Calculated properties

MgCuSb (magnesium copper antimonide) (Pnma), point defect Zn_Cu, 1 of 8 replaced
functional: r2SCAN
D(E) averaged from about 0.4 eV below to about 0.4 eV above E_F: 0.166 states/eV per atom